First-principles data

1. thermal-mode ALD Rh on Rh(211) (precursor: Rh(CH2CHCH2)(CO)2, co-reactant: O3), doses: 10 Pa for 2 s then 100 Pa for 10 s, with 5 s purges: a mean-field microkinetic model on rev-vdW-DF2 (worse than guessing on published processes) (remark: this model missed its lab check; every site acts as a step edge in the model; the precursor already loosens a ligand as it lands; the model has no sink for the precursor's carbon, so any that stays limits growth; saturation is unsure, as dense layers rebuild the surface; no growth of Rh, with solid RhO2 favoured; that may be false, as this functional puts deposition too far uphill) net Rh growth per cycle at 100 °C 0.00 atoms/nm²